DFT results

We ran DSH+SOC on Au1 Na1 Pb1 Se2 [P2/c] and found that its calculated band gap is 1.38 eV.

We ran PET-MAD-S 1.6 (machine-learned potential) on Cu2 Y1 Zr1 [Amm2] and found that its mean atomic volume is 19.5 A^3/atom.